First-principles data

compound & functional & remark & reaction energy (each species adsorbed separately) [eV] \\
\hline
the reaction MoF6* + Al* → MoF5* + AlF* on Mo(111) & r²SCAN+rVV10//rev-vdW-DF2 & this method puts whole depositions too far uphill & -2.64 \\